Calculated properties

MACE-MPA-0 (machine-learned potential) predicts that the Ru_Pt^0 defect in Ru2Pt (space group Immm) (in the ruthenium-rich limit, using a cell of 27 atoms) has an energy of formation of 0.23 eV.